Task: estimate the HSE06 hybrid DFT result for orthorhombic CsRbAu2O4 (Amm2, No. 38) (at p = 2 GPa).
Answer: a-axis lattice constant 5.989 angstrom, unit-cell parameter b 4.589 angstrom, unit-cell edge length c 12.58 angstrom, density 6.495 g/cm^3, average distance from each atom to its closest neighbor 2.207 angstrom and minimum distance from Cs to its nearest neighbors 2.869 angstrom